compound  space group  system  functional  result
LuMg$_2$O$_6$Sb  R3  -  r2SCAN  volumetric mass density 6.38 g/cc; energy above the lowest-energy combination of other phases 17 meV atom⁻¹; cohesive energy (E$_{coh}$) 5.45 eV per atom
PtSnU  P$\bar{6}$2m  -  r2SCAN  volumetric mass density 13.49 g/cc; energy above the lowest-energy combination of other phases 16 meV atom⁻¹; cohesive energy (E$_{coh}$) 5.55 eV per atom; DOS(E$_F$) 0.52 per eV per atom
Cu$_4$Rh  I4/m  -  r2SCAN  volumetric mass density 9.88 g/cc; energy above the lowest-energy combination of other phases 23 meV atom⁻¹; cohesive energy (E$_{coh}$) 4.18 eV per atom; DOS(E$_F$) 0.37 per eV per atom
CuHf3N2  P63/mmc  -  r2SCAN  volumetric mass density 12.61 g/cc; energy above the lowest-energy combination of other phases 140 meV atom⁻¹; cohesive energy (E$_{coh}$) 6.65 eV per atom; DOS(E$_F$) 0.46 per eV per atom
GaPd  Pnma  non-spin-polarized  r2SCAN  volumetric mass density 9.34 g/cc; cohesive energy (E$_{coh}$) 4.03 eV per atom; DOS(E$_F$) 0.39 per eV per atom
InGa3Te4  P63mc  -  r²SCAN+rVV10  volumetric mass density 5.47 g/cc; energy above the lowest-energy combination of other phases 17 meV atom⁻¹; cohesive energy (E$_{coh}$) 3.12 eV per atom
NaNb$_3$O$_8$  P2$_1$/m  non-spin-polarized  r2SCAN  volumetric mass density 3.85 g/cc; cohesive energy (E$_{coh}$) 6.33 eV per atom
Bi3AlO6  Cmc21, orthorhombic  -  r2SCAN  volumetric mass density 8.32 g/cc; energy above the lowest-energy combination of other phases 85 meV atom⁻¹; cohesive energy (E$_{coh}$) 4.46 eV per atom
AgPPtS$_2$  Cmc2$_1$  -  r2SCAN  volumetric mass density 7.19 g/cc; energy above the lowest-energy combination of other phases 10 meV atom⁻¹; cohesive energy (E$_{coh}$) 4.01 eV per atom
BiMg2O2(AsO4)  Cmcm  -  r2SCAN  volumetric mass density 5.44 g/cc; energy above the lowest-energy combination of other phases 12 meV atom⁻¹; cohesive energy (E$_{coh}$) 4.64 eV per atom
BaSb$_2$Zn$_2$  Pnma  -  r²SCAN+rVV10  volumetric mass density 6.21 g/cc; energy above the lowest-energy combination of other phases -58 meV atom⁻¹; cohesive energy (E$_{coh}$) 2.90 eV per atom
AgCF$_3$O$_3$S  R$\bar{3}$  -  r²SCAN+rVV10  volumetric mass density 3.43 g/cc; energy above the lowest-energy combination of other phases 127 meV atom⁻¹; cohesive energy (E$_{coh}$) 4.15 eV per atom
Au$_8$Br$_8$Cs$_8$I$_{15}$Mn  P1  -  HSEsol  volumetric mass density 5.61 g/cc; energy above the lowest-energy combination of other phases 48 meV atom⁻¹
CoThCl  R-3m  -  r²SCAN+rVV10  volumetric mass density 7.78 g/cc; energy above the lowest-energy combination of other phases 9 meV atom⁻¹; cohesive energy (E$_{coh}$) 5.37 eV per atom; DOS(E$_F$) 0.18 per eV per atom
Ba$_2$ClInO$_3$  P4/nmm  -  r2SCAN  volumetric mass density 5.80 g/cc; energy above the lowest-energy combination of other phases -32 meV atom⁻¹; cohesive energy (E$_{coh}$) 4.91 eV per atom
Sc3As2  Pnma  -  r2SCAN  volumetric mass density 4.60 g/cc; energy above the lowest-energy combination of other phases 9 meV atom⁻¹; cohesive energy (E$_{coh}$) 4.88 eV per atom; DOS(E$_F$) 0.64 per eV per atom